Be4B (space group P4/nmm), (100) surface, 5.0 Å film | r2SCAN+D3(BJ) | specific surface energy: 2.56 J m⁻²
ScGaN2 (space group Cm), (010) surface, 6.7 Å film | DFT-HSE06 | specific surface energy: 1.43 J m⁻²
MgCd₂STe₂(11-20) surface (space group P3m1), thickness t = 11.0 Å | PET-MAD-S 1.6+D3(BJ) (machine-learned potential) | specific surface energy: 0.40 J m⁻²
Co₂Pd₃Ni₄(001) surface (space group C2/m), thickness t = 11.0 Å | r2SCAN+rVV10 (remark: doubtful: it includes the strain energy of another functional's geometry) | specific surface energy: 2.36 J m⁻²
RhPt₃Sb₈(0001) surface (space group R-3), thickness t = 7.4 Å | PET-OMat-S (machine-learned potential) | specific surface energy: 0.85 J m⁻²
La₂YRhPd₂Sn₃(010) surface (space group Amm2), thickness t = 6.5 Å | r2SCAN+SOC (remark: doubtful: it includes the strain energy of another functional's geometry) | specific surface energy: 1.15 J m⁻²
Ge₅SSe₃Te(11-20) surface (space group R3m), thickness t = 5.9 Å | PET-OMat-S (machine-learned potential) | specific surface energy: 0.33 J m⁻²
SrRhZnIn(11-20) surface (space group R3m), thickness t = 6.6 Å | DFT-HSE06 (remark: doubtful: it includes the strain energy of another functional's geometry) | specific surface energy: 0.82 J m⁻²